First-principles data

| Compound | Space group | Case | Method | Result |
|---|---|---|---|---|
| tetragonal Si₃Ta₄V | I4/mcm, tetragonal | (110) surface plane | r2SCAN | surface energy 2.63 J/m2 |
| tetragonal AgS₂Yb | I4₁/amd, tetragonal | (211) surface plane | r2SCAN+rVV10 | work function 5.27 eV |
| beta-magnesium silver antimonide | P4/nmm, tetragonal | (001) surface plane | r2SCAN | surface energy 0.42 J/m2 |
| orthorhombic Co₃Cs₂S₄ | Ibam, orthorhombic | - | r2SCAN | magnetic moment 0.00 μB/atom |
| triclinic Ag₁₆Cd₇O₃₂RuSi₈ | P1, triclinic | - | r2SCAN | density 6.41 g/cm³; energy above competing phases 99 meV/atom; cohesive energy 4.38 eV/atom |
| rhombohedral LiO₆TaTe | R3, rhombohedral | - | HSE06 | calculated band gap 4.30 eV |
| tetragonal N₄Sc₄Ti | I4/m, tetragonal | - | r2SCAN+rVV10 | magnetic moment 0.00 μB/atom |
| monoclinic AgCa₇O₁₆V₈ | C2, monoclinic | - | r2SCAN | formation energy -2.58 eV/atom |
| tetragonal BiLaOSe₂ | P4/nmm, tetragonal | - | HSE06 | calculated least direct gap 1.02 eV; calculated band gap with spin-orbit coupling 0.44 eV |
| orthorhombic Ga₂Pd₅ | Pnma, orthorhombic | neutral palladium monovacancy (VPd), μ_Pd at the Pd-rich limit | r2SCAN | formation energy 1.25 eV |
| InAl2Sb3 | Cc | (010) surface | r2SCAN | ionization potential 4.96 eV |
| orthorhombic AsNTi₃ | Cmcm, orthorhombic | - | r2SCAN | density 5.83 g/cm³; energy above competing phases -34 meV/atom; cohesive energy 5.74 eV/atom; states at Fermi level 0.44 per eV per atom |